Calculated properties

With r²SCAN, we obtain for GdLuPb (P63/mmc) a ρ of 10.62 g cm⁻³, a decomposition energy ΔE_d (compound minus competing phases) of 119 meV per atom, a cohesive energy of the solid of 4.19 eV per atom and a Fermi-level density of states of 0.52 per eV per atom.
With GGA-PBE, we obtain for Na2AuBi (Cmcm) a ρ of 6.79 g cm⁻³, a decomposition energy ΔE_d (compound minus competing phases) of -29 meV per atom and a cohesive energy of the solid of 2.32 eV per atom.
Calculations on YbSbO4 (Pnc2) with HSE yield a V/N of 12.5 A^3/atom.
With the free ion's multiplets, we obtain for SmAu2Ge2 (P21/m) a free-ion μ_eff of the f ion at 300 K of 1.6 μ_B.